Compound & Case & Theory & Remark & Absolute IR intensity A per cell (E-field perpendicular to the surface) [km/mol] \\
\hline
SiO₂(101) (α-cristobalite, 4.9 single silanols/nm²) & band of the skeletal bend at CH bonded to two C and Hf (mixed with the bend of CH bonded to two C and Hf; skeletal bend at Hf bonded to five C, N and two O; the higher in wavenumber of 2 such; 2 modes per cell) at the reacting site before the step O-Hf(C5H5)(NMe2)(OH)* + H2O → O-Hf(C5H5)(OH)2* + HNMe2 (earlier: HfCp(NMe2)3 binds at O-H and loses NMe2 as HNMe2, then H2O replaces the grafted group's NMe2 with OH, releasing HNMe2), lateral cell size 1.6 nm² & rev-vdW-DF2 & not checked against measurements & 0.0 \\